First-principles data

as-grown Ge:Ga (Ga concentration 10^20.27 cm⁻³, growth at 720 °C) by HSE (25% exact exchange in Si, 33% in Ge) defect energies with mass action (remark: in holes, at the solubility limit) → log10 of the doping limit in cm⁻³ 20.57
sodium-doped SnS with a dopant concentration of 10^20.02 cm⁻³, grown at 600 °C and anion share 0.9 by our DFT code (r2SCAN) (remark: in holes, at the solubility limit) → log10 of the doping limit in cm⁻³ 20.63
ZnTe, doped with 10^16.8 cm⁻³ Cu, grown at 600 °C with anion share 0.98 by our DFT code (r2SCAN) (remark: in holes, at the solubility limit) → log10 of the doping limit in cm⁻³ 20.26
tantalum-doped WS$_{2}$ with a dopant concentration of 10^20.65 cm⁻³, grown at 1100 °C and anion share 0.8 by our DFT code (r2SCAN) (remark: in holes, at the solubility limit) → log10 of the doping limit in cm⁻³ 20.82
BP grown in a hydrogen ambient (10^−1 bar, 1100 °C, anion share 0.5) with Be at a doping level of 10^19.6 cm⁻³ and given a post-growth anneal at 700 °C by HSE (25% exact exchange, 33% in cubic BN) defect energies in mass action (remark: in holes, at the solubility limit) → log10 of the doping limit in cm⁻³ 18.47
GaSb grown in a hydrogen ambient (10^−1 bar, 500 °C, anion share 0.7) with Zn at a doping level of 10^19.15 cm⁻³ and given a post-growth anneal at 400 °C by VASP (PBEsol with hybrid band edges) (remark: in holes, at the solubility limit) → log10 of the doping limit in cm⁻³ 20.20
mercury-doped AlSb with a dopant concentration of 10^20.4 cm⁻³, grown at 900 °C and anion share 0.95 by HSE (33% exact exchange) defect energies in mass action (remark: in holes, at the solubility limit) → log10 of the doping limit in cm⁻³ 19.70
solid solution of 15% Si in Ge grown at 575 °C and containing 10^19.8 Ga dopant atoms per cm³ by HSE (25% exact exchange in Si, 33% in Ge) defect energies with mass action (remark: in holes, at the solubility limit) → log10 of the doping limit in cm⁻³ 20.28
4H-SiC crystal grown in hydrogen (10^−1 bar, 1400 °C, anion share 1) with Al incorporated at 10^17 cm⁻³ and then heat-treated at 1200 °C by VASP (PBEsol with hybrid band edges) (remark: hydrogen from H2 or its compound with the anion, whichever gives it the lower chemical potential; in holes, at the solubility limit) → log10 of the doping limit in cm⁻³ 16.64
SnSe, doped with 10^19 cm⁻³ Na, grown at 450 °C with anion share 1 by VASP (PBEsol with hybrid band edges) (remark: in holes, at the solubility limit) → log10 of the doping limit in cm⁻³ 19.93
GaAs, doped with 10^19.85 cm⁻³ Be and 10^18.8 cm⁻³ Te, grown at 1000 °C with anion share 0.65 and 10^−1 bar of hydrogen, annealed at 475 °C by VASP (PBEsol) (remark: in holes, at the solubility limit) → log10 of the doping limit in cm⁻³ 20.95
As-doped (10^17.4 cm⁻³) ZnTe alloyed with 1% CdTe and grown at 950 °C with an anion share of 0.5 by our DFT code (r2SCAN) (remark: in holes, at the solubility limit) → log10 of the doping limit in cm⁻³ 20.16
GaP, doped with 10^17.24 cm⁻³ Zn, grown at 710 °C with anion share 0.5 by VASP (PBEsol with hybrid band edges) (remark: in holes, at the solubility limit) → log10 of the doping limit in cm⁻³ 18.79
Ge with 40% Si, doped with 10^19.33 cm⁻³ Ga, grown at 900 °C by HSE (25% exact exchange in Si, 33% in Ge) defect energies in mass action (remark: in holes, at the solubility limit) → log10 of the doping limit in cm⁻³ 20.40
InP, doped with 10^16.72 cm⁻³ Zn, grown at 850 °C with anion share 0.9 by VASP (PBEsol with hybrid band edges) (remark: in holes, at the solubility limit) → log10 of the doping limit in cm⁻³ 18.23
4H-SiC, doped with 10^17 cm⁻³ Ga, grown at 1200 °C with anion share 1 by VASP (PBEsol with hybrid band edges) (remark: in holes, at the solubility limit) → log10 of the doping limit in cm⁻³ 14.51
4H-SiC with aluminum doping of 10^20.3 cm⁻³ for a growth temperature of 1800 °C and an anion share of 1 by VASP (PBEsol with hybrid band edges) (remark: in holes, at the solubility limit) → log10 of the doping limit in cm⁻³ 17.36
GaSe, doped with 10^17 cm⁻³ Cd, grown at 700 °C with anion share 1 by HSE06 defect energies in mass action (remark: in holes, at the solubility limit) → log10 of the doping limit in cm⁻³ 15.49
beryllium-doped GaSb with a dopant concentration of 10^20.3 cm⁻³, grown at 700 °C and anion share 1 by VASP (PBEsol) (remark: in holes, at the solubility limit) → log10 of the doping limit in cm⁻³ 20.56